Computed values

[DFT-r2SCAN] TbAu2Al2 in P4/nmm: shear modulus μ = 41 GPa, E-modulus = 109 GPa
[the study of a defect (r2SCAN+rVV10, against HSE06's band edges)] hexagonal GeSb4Te7 in P-3m1, interstitial Na: defect formation energy at mid-gap under the most favorable growth conditions = 0.90 eV, formation energy of the interstitial with the Fermi level at midgap, referenced to the pure element = -0.85 eV
[DFT-r2SCAN] LaGaTe2 in No. 11, neutral Ga vacancy (VGa), Ga-rich: formation enthalpy = 0.80 eV
[DFT-r2SCAN] Fe7Al3 (11-2) surface in No. 12: electron work function = 4.75 eV
[DD-r2SCANH with spin-orbit coupling] CuCdAlTe3 in I-42d: calculated band gap Eg = 1.85 eV
[DFT-r2SCAN] quaternary Heusler TiFeCoAl: density = 6.59 g/cc, E_compound − E_competing phases = -14 meV/atom, cohesive energy Ec = 4.88 eV per atom
[DFT-PBEsol] La3Ni3Zn in No. 63: net spin moment = 0.00 μB per atom
[DFT-r2SCAN] Co2AlSi2 in No. 164, interstitial F (F_i): binding energy of a single interstitial F atom = 0.52 eV, ΔV_rel(F_i) = 9.0 Å³, change in total magnetization of the cell upon insertion of one F atom = 0.53 μB
[DFT-r2SCAN] PdIr7N16 in P1: bulk modulus B = 343 GPa
[r2SCAN+rVV10] Mg3PdCu in No. 63: net spin moment = 0.00 μB per atom
[DFT-r2SCAN] La2NiRh in Amm2: net spin moment = 0.00 μB per atom
[DFT-r2SCAN] L12 ScPd3 in Pm-3m, no spin: calculated band gap Eg = 0.00 eV
[G0W0@HSE06] HfTaN3 in No. 62, start: HSE06: minimum direct G0W0 band gap (HSE06 starting point) = 0.62 eV, smallest vertical gap relative to the band gap Eg, both from HSE06-based G₀W₀ = 0.00 eV
[r2SCAN+rVV10] YPt2Sn (10-13) surface in No. 194: surface energy σ = 1.56 J/m2
[DFT-r2SCAN] Zr3Sn4Sb2 (13-1) surface in No. 5: surface energy σ = 0.96 J/m2
[r2SCAN+rVV10] Bi4GeSe7 in No. 164: shear modulus μ = 23 GPa, E-modulus = 56 GPa